First-principles data

r²SCAN+rVV10 run on KTlPdBr6 (C2) finished: EFG V_zz (K) = -0.68 ×10²¹ V/m², EFG asymmetry (K) = 0.34, absolute value of the nuclear quadrupole coupling constant of potassium = 0.997 MHz, highest pure quadrupole resonance frequency of potassium = 0.508 MHz, EFG V_zz (Tl) = -19.6 ×10²¹ V/m², EFG asymmetry (Tl) = 0.97
r2SCAN run on LaGaO3 (I4/mcm) finished: EFG V_zz (La) = -14.5 ×10²¹ V/m², EFG asymmetry (La) = 0.00, absolute value of the nuclear quadrupole coupling constant of lanthanum = 72.4 MHz, highest pure quadrupole resonance frequency of lanthanum = 15.5 MHz, EFG V_zz (Ga) = -0.36 ×10²¹ V/m², EFG asymmetry (Ga) = 0.00
r2SCAN run on orthorhombic Fe₆ZrYB₄ (Pmmm, No. 47) finished: EFG V_zz (Y) = 3.85 ×10²¹ V/m², EFG asymmetry (Y) = 0.10, EFG V_zz (Zr) = 0.96 ×10²¹ V/m², EFG asymmetry (Zr) = 0.87, absolute value of the nuclear quadrupole coupling constant of zirconium = 4.10 MHz, highest pure quadrupole resonance frequency of zirconium = 1.11 MHz
r2SCAN run on hexagonal BiPt₂Te (P6̄m2, No. 187) finished: EFG V_zz (Bi) = 13.8 ×10²¹ V/m², EFG asymmetry (Bi) = 0.00, absolute value of the nuclear quadrupole coupling constant of bismuth = 140 MHz, highest pure quadrupole resonance frequency of bismuth = 23.4 MHz, EFG V_zz (Te) = -11.8 ×10²¹ V/m², EFG asymmetry (Te) = 0.00
r2SCAN run on ThCr2Si2-type Ir₂CeSi₂ finished: EFG V_zz (Si) = 1.21 ×10²¹ V/m², EFG asymmetry (Si) = 0.01
r²SCAN+rVV10 run on monoclinic C₉H₁₁BrN₂O₄ (P2₁, No. 4) finished: EFG V_zz (Br) = 6.59 ×10²¹ V/m², EFG asymmetry (Br) = 0.54, absolute value of the nuclear quadrupole coupling constant of bromine = 49.2 MHz, highest pure quadrupole resonance frequency of bromine = 25.8 MHz
r2SCAN run on Sr6Sn2Si (P-62m) finished: EFG V_zz (Sn) = 3.79 ×10²¹ V/m², EFG asymmetry (Sn) = 0.00, EFG V_zz (Si) = -2.65 ×10²¹ V/m², EFG asymmetry (Si) = 0.00
r2SCAN run on trigonal NbTi₃C₂As₂ (P3m1, No. 156) finished: EFG V_zz (Nb) = -0.50 ×10²¹ V/m², EFG asymmetry (Nb) = 0.00, absolute value of the nuclear quadrupole coupling constant of niobium = 3.84 MHz, highest pure quadrupole resonance frequency of niobium = 0.640 MHz
r2SCAN run on orthorhombic In₅Ag₄La₂ (Immm, No. 71) finished: EFG V_zz (La) = 4.97 ×10²¹ V/m², EFG asymmetry (La) = 0.27, absolute value of the nuclear quadrupole coupling constant of lanthanum = 24.8 MHz, highest pure quadrupole resonance frequency of lanthanum = 5.27 MHz, EFG V_zz (Ag) = -5.08 ×10²¹ V/m², EFG asymmetry (Ag) = 0.27
r²SCAN+rVV10 run on orthorhombic C₅H₅BF₄KNO (Pbcm, No. 57) finished: EFG V_zz (N) = -8.53 ×10²¹ V/m², EFG asymmetry (N) = 0.24, absolute value of the nuclear quadrupole coupling constant of nitrogen = 4.21 MHz, highest pure quadrupole resonance frequency of nitrogen = 3.42 MHz
r2SCAN run on tetragonal PdRh₂La₄ (I4̄2d, No. 122) finished: EFG V_zz (La) = -5.94 ×10²¹ V/m², EFG asymmetry (La) = 0.47, absolute value of the nuclear quadrupole coupling constant of lanthanum = 29.6 MHz, highest pure quadrupole resonance frequency of lanthanum = 6.20 MHz, EFG V_zz (Rh) = -15.2 ×10²¹ V/m², EFG asymmetry (Rh) = 0.31
r2SCAN run on CuPdSe2 (P-1) finished: EFG V_zz (Cu) = 2.60 ×10²¹ V/m², EFG asymmetry (Cu) = 0.74, absolute value of the nuclear quadrupole coupling constant of copper = 13.8 MHz, highest pure quadrupole resonance frequency of copper = 7.51 MHz